Within r2SCAN, a La atom occupying a Ba lattice site in Ba3NiO4 (space group R-3c) (substituted fraction x = 1/12) is found to have a substitutional energy of -1.7 eV.
An Ag atom occupying an In lattice site in TiAl3-type Pd3In (space group I4/mmm) (substituted fraction x = 1/8) was studied in PBEsol, where its substitutional energy equals 1.8 eV.
Within r2SCAN, a S atom occupying a N lattice site (next to 3 Al and 3 Y) in Y3Sc2Al2N7 (space group C2/m) (substituted fraction x = 1/21) (remark: doubtful: it includes the strain energy of another functional's geometry) is found to have a substitutional energy of 0.4 eV.
Within PBEsol, W substituting for V in Hf2VN3 (space group P-3m1) (1 in 4) (remark: doubtful) is found to have a substitutional energy of 1.9 eV.
Within PBEsol, a Rh atom occupying a Sn lattice site in SnS2 (space group I41/amd) (substituted fraction x = 1/8) is found to have a substitutional energy of 0.1 eV.
A Se atom occupying a Te lattice site (next to 2 Be and 2 Zn) in BeZn3Te4 (space group P-4m2) (substituted fraction x = 1/16) was studied in HSE06 (remark: doubtful: it includes the strain energy of another functional's geometry), where its substitutional energy equals -0.4 eV.
A P atom occupying an As lattice site in BaMgAsF (space group P4/nmm) (substituted fraction x = 1/8) was studied in PET-OMat-S (machine-learned potential), where its substitutional energy equals 0.0 eV.
Within MACE-MPA-0 (machine-learned potential), an Au atom occupying an Ir lattice site in ScIr2In (space group P4/mmm) (substituted fraction x = 1/16) is found to have a substitutional energy of 0.5 eV.
A P atom occupying an As lattice site (site 2 of 4) in Ga6AlAs4Sb3 (space group P1) (substituted fraction x = 1/8) was studied in r²SCAN+D3(BJ)+SOC (remark: doubtful: it includes the strain energy of another functional's geometry), where its substitutional energy equals 0.0 eV.
Within LDA, a P atom occupying an O lattice site in Cu6InO8 (space group I4/mmm) (substituted fraction x = 1/16) (remark: doubtful: it includes the strain energy of another functional's geometry) is found to have a substitutional energy of 3.7 eV.
An Al atom occupying a Pt lattice site in PtNi3 (space group Cmmm) (substituted fraction x = 1/8) was studied in MACE-MPA-0 (machine-learned potential), where its substitutional energy equals -1.4 eV.
Within PBEsol, a Zn atom occupying a Cu lattice site (next to 6 Cu and 6 Ti) in TiCuAl2 (space group R-3m) (substituted fraction x = 1/8) is found to have a substitutional energy of -0.3 eV.